Calculated properties

Within DFT-HSE06, β-GaS [P63/mmc] is found to have a HSE06 energy gap of a single layer in vacuum of 3.29 eV.

Within r2SCAN with the RPA's correction, a V_Pd[0] center in AgPd2Ca [I4/mmm, no. 139] is found to have a formation energy of a neutral Pd vacancy including the random phase approximation correction of 1.04 eV.

BiAlB2O6 [C2, no. 5] was studied in DFT-r2SCAN, where its depth of the electron polaron state below the conduction band minimum equals 2.25 eV and its electron self-trapping energy equals 0.83 eV.

The (110) face of ZnCu2SiTeS3 [Cm, no. 8] was studied in HSE06, as a correction to r2SCAN+rVV10 (remark: from the mean of two faces 1.0 eV apart), where its HSE06 ionization potential equals 5.35 eV and its EA (HSE06, most stable surface) equals 3.37 eV.